Calculated properties

| Crystal | Space group | Theory | Maximum spin moment within an atomic sphere [μ_B] |
|---|---|---|---|
| RbBaCrH6 | #216 | r2SCAN meta-GGA | 2.12 |